The (11-20) face of ordered Mg0.8Hg0.2S (space group R3m) was studied in r2SCAN, where its ionization potential (IP) equals 6.01 eV. Within r²SCAN+rVV10, the (10-1) face of Rb6AlSb3 (space group P2_1/m) is found to have an ionization potential (IP) of 1.92 eV. The (100) face of Li2EuGeS4 (space group I-42m) was studied in r2SCAN, where its ionization potential (IP) equals 4.53 eV. The (01-12) surface of MnSnF6 (space group R-3) was studied in r2SCAN, where its ionization potential (IP) equals 7.25 eV. The (11-20) face of Ca3NiMnO6 (space group R-3c) was studied in r2SCAN, where its ionization potential (IP) equals 3.38 eV. The (0001) surface of CaZn2Sb2 (space group P-3m1) was studied in r2SCAN, where its ionization potential (IP) equals 4.53 eV. The (101) surface of SbSeI (space group Pnma) was studied in r²SCAN+rVV10, where its ionization potential (IP) equals 6.00 eV. The (101) face of SnGe2O6 (space group P4_2/mnm) was studied in r2SCAN, where its ionization potential (IP) equals 8.20 eV. Within r²SCAN+rVV10, the (11-20) face of ordered Mg0.8Zn0.2Se (space group R3m) is found to have an ionization potential (IP) of 6.20 eV. The (010) face of Ba2YInSe5 (space group Cmc2_1) was studied in r2SCAN, where its ionization potential (IP) equals 5.42 eV. The (012) face of Cr8O21 (space group P-1) was studied in r2SCAN, where its ionization potential (IP) equals 7.48 eV. The (111) face of barium nickel tungstate (Ba2NiWO6) (space group Fm-3m) was studied in r2SCAN, where its ionization potential (IP) equals 4.37 eV. The (11-1) surface of AgBi3S5 (space group C2/m) was studied in r²SCAN+rVV10, where its ionization potential (IP) equals 5.12 eV. The (3-2-12) face of Ca3SiN3 (space group R-3) was studied in r2SCAN, where its ionization potential (IP) equals 2.61 eV. The (0001) surface of LiGdTe2 (space group R-3m) was studied in r2SCAN, where its ionization potential (IP) equals 4.38 eV. Within r2SCAN, the (11-20) face of magnesium zirconium trioxide (MgZrO3) (space group R3c) is found to have an ionization potential (IP) of 6.87 eV. The (100) face of Al(NO3)3·6H2O (space group C2/c) was studied in r2SCAN, where its ionization potential (IP) equals 7.02 eV. Within r²SCAN+rVV10, the (010) face of CdZn2Te3 (space group Cc) is found to have an ionization potential (IP) of 5.42 eV. Within r²SCAN+rVV10, the (10-1) face of Ba3Sn2P4 (space group P2_1/c) is found to have an ionization potential (IP) of 3.81 eV. Within r2SCAN, the (001) face of tetragonal dizinc titanate is found to have an ionization potential (IP) of 6.18 eV. The (112) face of NaCa2LaF8 (space group I4/mmm) was studied in r2SCAN, where its ionization potential (IP) equals 8.26 eV. The (010) face of MnSn(PO4)2 (space group P2_1/m) was studied in r²SCAN+U, where its ionization potential (IP) equals 6.91 eV. Within r²SCAN+rVV10, the (100) face of Hg2BeTe3 (space group Cmc2_1) is found to have an ionization potential (IP) of 5.22 eV. The (001) face of K4OsO5 (space group C2) was studied in r2SCAN, where its ionization potential (IP) equals 1.27 eV. Within r2SCAN, the (010) face of PbZn2SiN4 (space group Pmn2_1) is found to have an ionization potential (IP) of 5.45 eV. Within r2SCAN, the (101) surface of Sr3SiO5 (space group I4/mcm) is found to have an ionization potential (IP) of 4.47 eV. The (110) face of Cd4OS3 (space group Pmn2_1) was studied in r2SCAN, where its ionization potential (IP) equals 6.54 eV. The (10-10) surface of Ag2InAlO4 (space group P-3m1) was studied in r2SCAN, where its ionization potential (IP) equals 5.51 eV. The (110) face of cubic antiperovskite Ca3SbN was studied in r²SCAN+rVV10, where its ionization potential (IP) equals 2.00 eV. Within r2SCAN, the (010) face of AgCdAlTe3 (space group Cm) is found to have an ionization potential (IP) of 5.42 eV. Within r²SCAN+rVV10, the (010) face of LiMgVO4 (space group Cmcm) is found to have an ionization potential (IP) of 8.04 eV. The (110) face of trirutile zinc tantalate was studied in r²SCAN+rVV10, where its ionization potential (IP) equals 7.93 eV.